optB86b-vdW run on tetragonal Cs2Li4O3 (space group I4/mmm, no. 139) finished: volumetric mass density = 4.35 g/cc, decomposition energy ΔE_d (compound minus competing phases) = 38 meV/atom
r²SCAN run on Hf5Rh2In4 (space group Pbam) finished: volumetric mass density = 11.72 g/cc, decomposition energy ΔE_d (compound minus competing phases) = -28 meV/atom, cohesive energy (E_coh) = 5.31 eV/atom, density of states at the Fermi level = 0.24 per eV per atom
r²SCAN run on cubic Co2Zn3 (space group P4132, no. 213) finished: volumetric mass density = 8.40 g/cc, decomposition energy ΔE_d (compound minus competing phases) = -23 meV/atom, cohesive energy (E_coh) = 2.84 eV/atom, density of states at the Fermi level = 0.46 per eV per atom
revTPSS run on monoclinic Mo3Pd3C (space group C2/m, no. 12) finished: volumetric mass density = 10.81 g/cc, density of states at the Fermi level = 0.65 per eV per atom
r²SCAN run on tetragonal Ta3Co2Hg2 (space group I4/mmm, no. 139) finished: volumetric mass density = 15.00 g/cc, decomposition energy ΔE_d (compound minus competing phases) = 189 meV/atom, cohesive energy (E_coh) = 4.84 eV/atom, density of states at the Fermi level = 0.54 per eV per atom
r2SCAN+rVV10 run on triclinic Hf2Si2Te3S4 (space group P-1, no. 2) finished: volumetric mass density = 4.97 g/cc, decomposition energy ΔE_d (compound minus competing phases) = 40 meV/atom, cohesive energy (E_coh) = 4.88 eV/atom
r2SCAN+rVV10 run on monoclinic Ac3BiS3 (space group Cc, no. 9) finished: volumetric mass density = 7.98 g/cc, decomposition energy ΔE_d (compound minus competing phases) = 70 meV/atom, cohesive energy (E_coh) = 5.45 eV/atom
r²SCAN run on Pt4Zn3Al (space group P4/mmm) finished: volumetric mass density = 14.66 g/cc, decomposition energy ΔE_d (compound minus competing phases) = 9 meV/atom, cohesive energy (E_coh) = 4.59 eV/atom, density of states at the Fermi level = 0.21 per eV per atom
r²SCAN run on tetragonal Na2La2Mn2AlO10 (space group I4/mmm, no. 139) finished: volumetric mass density = 5.27 g/cc, decomposition energy ΔE_d (compound minus competing phases) = 125 meV/atom, cohesive energy (E_coh) = 5.44 eV/atom, density of states at the Fermi level = 0.40 per eV per atom
r2SCAN+rVV10 run on monoclinic CeTi2O6 (space group C2/m, no. 12) finished: volumetric mass density = 4.97 g/cc, decomposition energy ΔE_d (compound minus competing phases) = 14 meV/atom, cohesive energy (E_coh) = 6.97 eV/atom
r²SCAN run on tetragonal Cu4Si (space group I4/m, no. 87) finished: volumetric mass density = 8.09 g/cc, decomposition energy ΔE_d (compound minus competing phases) = 32 meV/atom, density of states at the Fermi level = 0.25 per eV per atom; vs experiment: Cu4Si (phase not stated): density 7.53 g/cm³
r²SCAN run on orthorhombic TbCoGe2 (space group Cmcm, no. 63) finished: volumetric mass density = 8.61 g/cc, decomposition energy ΔE_d (compound minus competing phases) = -3 meV/atom, density of states at the Fermi level = 0.43 per eV per atom
r2SCAN+rVV10 run on monoclinic NaBaSr2GaSbAsTe2 (space group P21/c, no. 14) finished: volumetric mass density = 4.78 g/cc, decomposition energy ΔE_d (compound minus competing phases) = 35 meV/atom, cohesive energy (E_coh) = 3.67 eV/atom
r²SCAN run on monoclinic K4CuCl5 (space group P21/m, no. 11) finished: volumetric mass density = 2.23 g/cc, decomposition energy ΔE_d (compound minus competing phases) = 29 meV/atom, cohesive energy (E_coh) = 3.26 eV/atom
r2SCAN+rVV10 run on monoclinic TeSe4 (space group Cc, no. 9) finished: volumetric mass density = 4.56 g/cc, decomposition energy ΔE_d (compound minus competing phases) = 116 meV/atom, cohesive energy (E_coh) = 2.54 eV/atom
r²SCAN run on tetragonal CaTb3Y12N16 (space group P4/mmm, no. 123) finished: volumetric mass density = 6.30 g/cc, decomposition energy ΔE_d (compound minus competing phases) = 69 meV/atom, density of states at the Fermi level = 0.15 per eV per atom
r²SCAN run on MgAlO(BO3) (space group Pmc21) finished: volumetric mass density = 3.40 g/cc, decomposition energy ΔE_d (compound minus competing phases) = 47 meV/atom, cohesive energy (E_coh) = 6.23 eV/atom; vs experiment: MgAlO(BO3) (sinhalite, Pnma): density 3.49 g/cm³
r²SCAN run on tetragonal MgAs2O6 (space group P42/mnm, no. 136) finished: volumetric mass density = 5.31 g/cc, decomposition energy ΔE_d (compound minus competing phases) = 114 meV/atom, cohesive energy (E_coh) = 4.38 eV/atom
r²SCAN run on monoclinic YCuMg3S5 (space group C2/m, no. 12) finished: volumetric mass density = 3.54 g/cc, cohesive energy (E_coh) = 4.40 eV/atom
r2SCAN+rVV10 run on tetragonal GaS (space group P42/m, no. 84) finished: volumetric mass density = 2.50 g/cc, decomposition energy ΔE_d (compound minus competing phases) = 45 meV/atom, cohesive energy (E_coh) = 3.78 eV/atom; vs experiment: GaS (hexagonal, P63/mmc): density 3.75 g/cm³
r²SCAN run on monoclinic NdHfGeTaO8 (space group C2, no. 5) finished: volumetric mass density = 8.32 g/cc, decomposition energy ΔE_d (compound minus competing phases) = 53 meV/atom
r²SCAN run on hexagonal Ba5NiBi3 (space group P63/mcm, no. 193) finished: volumetric mass density = 6.22 g/cc, cohesive energy (E_coh) = 3.25 eV/atom, density of states at the Fermi level = 0.152 per eV per atom
r²SCAN run on monoclinic BaGe4O9 (space group C2, no. 5) finished: volumetric mass density = 5.20 g/cc, decomposition energy ΔE_d (compound minus competing phases) = 25 meV/atom, cohesive energy (E_coh) = 5.15 eV/atom; vs experiment: BaGe4O9 (hexagonal): density 5.09 g/cm³
r2SCAN+rVV10 run on CuCrO4 (space group P21/c) finished: volumetric mass density = 4.21 g/cc, decomposition energy ΔE_d (compound minus competing phases) = 6 meV/atom, cohesive energy (E_coh) = 4.69 eV/atom